compound & space group & theory & remark & E_f [eV/atom] \\
\hline
BaMnO3 & P-3m1 & HSE & not the ground state; doubtful: it includes the strain energy of another functional's geometry & -2.22 \\